First-principles data

With MACE-MPA-0 (machine-learned potential), we obtain for cubic Ba3CaAu in Pm-3m a polycrystalline longitudinal elastic wave velocity v_l of 2.384 km s⁻¹, a transverse sound velocity v_t of the polycrystalline aggregate of 1.283 km s⁻¹ and a Debye temperature from elastic constants of 112.5 K.
With SevenNet-0 (machine-learned potential), we obtain for cubic AgAuSn in F-43m a polycrystalline longitudinal elastic wave velocity v_l of 2.630 km s⁻¹, a transverse sound velocity v_t of the polycrystalline aggregate of 0.409 km s⁻¹ and a Debye temperature from elastic constants of 48.73 K.
With DFT (PBEsol), we obtain for monoclinic NaMg2InSeS3 in Cm a polycrystalline longitudinal elastic wave velocity v_l of 4.527 km s⁻¹, a transverse sound velocity v_t of the polycrystalline aggregate of 2.042 km s⁻¹ and a Debye temperature from elastic constants of 233.8 K.
Calculations on monoclinic Pd3Pt5B4 in Cm with DFT (PBEsol) yield a polycrystalline longitudinal elastic wave velocity v_l of 4.558 km s⁻¹, a transverse sound velocity v_t of the polycrystalline aggregate of 1.923 km s⁻¹ and a Debye temperature from elastic constants of 277.4 K.
Calculations on FeSi in Pm-3m (at 3 GPa) with PET-OMAD-S (machine-learned potential) yield a polycrystalline longitudinal elastic wave velocity v_l of 7.890 km s⁻¹, a transverse sound velocity v_t of the polycrystalline aggregate of 4.367 km s⁻¹ and a Debye temperature from elastic constants of 670.6 K. Experiment gives FeSi (ε, P213) at ambient pressure a Debye temperature of 494 K (powder, 300 to 850 K, from temperature dependence of Mössbauer absorption area, Mössbauer f-factor).
With DFT (PBEsol), we obtain for LaNi3Cu2 in Cmmm a polycrystalline longitudinal elastic wave velocity v_l of 5.020 km s⁻¹, a transverse sound velocity v_t of the polycrystalline aggregate of 2.636 km s⁻¹ and a Debye temperature from elastic constants of 363.1 K. As measured, LaNi3Cu2 (Haucke compound, P6/mmm) has a Debye temperature of 349.3 K (polycrystal, calorimetric, low-temperature calorimetry).
With DFT (PBEsol), we obtain for Cu3Ga2 in C2/m a polycrystalline longitudinal elastic wave velocity v_l of 4.613 km s⁻¹, a transverse sound velocity v_t of the polycrystalline aggregate of 2.175 km s⁻¹ and a Debye temperature from elastic constants of 312.3 K.
With DFT (PBEsol), we obtain for CoSnSi in P21/m a polycrystalline longitudinal elastic wave velocity v_l of 5.031 km s⁻¹, a transverse sound velocity v_t of the polycrystalline aggregate of 2.515 km s⁻¹ and a Debye temperature from elastic constants of 337.0 K.